Task: estimate the transition-state theory on CCSD(T)//PBE0-D3(BJ) result for the gas-phase reaction TiCp2Me2 + SiH4 → TiCp2HMe + SiH3Me (remark: not checked against measurements).
Answer: log10 of the rate per molecule in s⁻¹ under 100 Pa of the co-reactant (200 °C) -11.2, log10 of the rate per molecule in s⁻¹ under 100 Pa of the co-reactant (300 °C) -9.0 and log10 of the rate per molecule in s⁻¹ under 100 Pa of the co-reactant (400 °C) -7.5

Task: estimate the PBEsol on HSE06 geometries result for a cobalt-for-gallium substitution in monoclinic InGaZnO4 (P2/m) (Ga and Zn ordered in rows, charge +1, spin 3/2, about Cs symmetry, nucleus: In with 6 O at 2.15 to 2.31 Å, 3.68 Å from the atom with the most spin) (remark: the ground state is unsure; the isotropic part lacks core polarization).
Answer: isotropic ¹¹⁵In hyperfine coupling a -2.20 MHz and axial ¹¹⁵In hyperfine coupling b (A∥ = a + 2b) 0.25 MHz

Task: estimate the ωB97M-V/SMD//B3LYP-D4 result for the aqueous cleavage of the Si-As bond of Si(OH)3-AsH2 (a cluster model of arsenic-doped silicon) by OH⁻ (3 extra explicit H2O, [etchant] = 1 M, associative pathway) (remark: this method missed its lab check; in ωB97M-V/SMD it lies below a neighboring minimum, so is no barrier from that side).
Answer: Gibbs energy of the second transition state relative to the separated reactants (Si-As breaks, 25 °C) -3.3 kJ/mol

Q: What does r2SCAN+rVV10//rev-vdW-DF2 give for the reaction CH3N(CH2)CH2CH2N(CH3)CH3* → CH3N(CH)CH2CH2N(CH3)CH3* + H* on Al/Ni-terminated NiAl(110) (remark: not checked against measurements)?
A: The reaction energy (each species adsorbed separately) is 0.08 eV.